Computed values

Formula, System, Functional, Remark, ²H quadrupole coupling constant C_Q [MHz], η_Q
low-density a-InGaZnO₄ (ρ = 4.75 g/cm³), "H atom (of a hydroxyl; nearest O at 0.966 and 2.33 Å; its O has Zn at 2.02 Å (which has 4 O), Zn at 2.16 Å (5 O), In at 2.31 Å (3 O)) at interstitial H (charge -1; as a hydroxyl; nearest metals Zn at 2.6 Å, Zn at 2.6 Å, In at 2.7 Å, Ga at 2.8 Å and Ga at 3.1 Å)", LAK on r²SCAN geometries, "such values missed their lab check, which had only other elements; a learned potential made the glass; metals trap two of the electrons, and in HSE06 such forms are almost never as stable as charge +1", 0.303, 0.04
a-In-Zn-O (cation ratio In:Zn = 1:2), "H atom (of a hydroxyl; nearest O at 0.970 and 2.38 Å; its O has Zn at 2.04 Å (which has 4 O), Zn at 2.06 Å (3 O), Zn at 2.10 Å (5 O)) at interstitial H (charge -1; as a hydroxyl; nearest metals Zn at 2.5 Å, Zn at 2.5 Å, Zn at 2.6 Å, Zn at 2.6 Å and In at 2.7 Å)", DFT (r2SCAN), "such values missed their lab check, which had only other elements; a learned potential made the glass; it may ionize in a larger cell; metals trap two of the electrons, and in HSE06 such forms are almost never as stable as charge +1", 0.287, 0.01
"In-Ga-Zn oxide (amorphous, 2:2:1 metal atomic ratio)", "H atom (neighbours In at 1.72 Å (which has 5 O); nearest O at 2.38 and 2.66 Å) at interstitial H (charge -1; as H on metal; nearest metals In at 1.7 Å, Ga at 2.5 Å, Ga at 2.6 Å, Ga at 3.3 Å and Ga at 3.3 Å)", LAK on r²SCAN geometries, "such values missed their lab check, which had only other elements; a learned potential made the glass; the structure isn't a minimum in HSE06; usually not the lowest form at this charge", 0.060, 0.25
"In-Ga-Zn oxide (amorphous, 3:1:1 metal atomic ratio)", "H atom (of a hydroxyl; nearest O at 0.980 and 1.94 Å; its O has In at 2.16 Å (which has 5 O), In at 2.27 Å (6 O)) at interstitial H (charge -1; as a hydroxyl; nearest metals In at 2.7 Å, In at 2.7 Å, In at 2.9 Å, In at 3.0 Å and Ga at 3.0 Å)", DFT (r2SCAN), "such values missed their lab check, which had only other elements; a learned potential made the glass; metals trap two of the electrons, and in HSE06 such forms are almost never as stable as charge +1", 0.251, 0.01
a-In-Zn-O (cation ratio In:Zn = 1:1), "H atom (neighbours In at 1.96 Å (which has 5 O), In at 2.01 Å (5 O), In at 2.39 Å (5 O); nearest O at 2.57 and 2.76 Å) at an O vacancy holding two H (charge +2; as one H on metal and a hydroxyl; the missing O was bonded to 4 In; nearest metals In at 2.0 Å, In at 2.1 Å, In at 2.4 Å, In at 2.6 Å and In at 3.5 Å)", DFT (r2SCAN), "such values missed their lab check, which had only other elements; a learned potential made the glass", 0.045, 0.34
"In-Ga-Zn oxide (amorphous, 2:1:2 metal atomic ratio)", "H atom (neighbours Zn at 1.64 Å (which has 3 O), In at 2.05 Å (4 O); nearest O at 2.51 and 2.68 Å) at interstitial H (charge -1; as H on metal; nearest metals Zn at 1.6 Å, In at 2.0 Å, Zn at 2.8 Å, Zn at 3.5 Å and Zn at 3.6 Å)", LAK on r²SCAN geometries, "such values missed their lab check, which had only other elements; a learned potential made the glass; usually not the lowest form at this charge", 0.045, 0.70
"In-Ga-Zn oxide (amorphous, 1:3:2 metal atomic ratio)", "H atom (neighbours Ga at 1.60 Å (which has 3 O), Zn at 2.04 Å (5 O), Zn at 2.11 Å (4 O); nearest O at 2.48 and 2.58 Å; H at 2.25 Å) at an O vacancy holding two H (charge 0; as two H on metals; the missing O was bonded to 1 Ga and 3 Zn; nearest metals Ga at 1.8 Å, Zn at 2.0 Å, Zn at 2.2 Å, Zn at 2.2 Å and Ga at 3.0 Å)", HSE06 on r²SCAN geometries, "such values missed their lab check, which had only other elements; a learned potential made the glass", 0.062, 0.48
a-In-Ga-O (cation ratio In:Ga = 1:1), "H atom (neighbours In at 1.81 Å (which has 5 O), In at 1.99 Å (5 O); nearest O at 2.65 and 2.88 Å) at an O vacancy holding one H (charge +1; as H on metal; the missing O was bonded to 3 In; nearest metals In at 2.0 Å, In at 2.2 Å, In at 2.5 Å, Ga at 3.4 Å and In at 3.4 Å)", DFT (r2SCAN), "such values missed their lab check, which had only other elements; a learned potential made the glass", 0.068, 0.15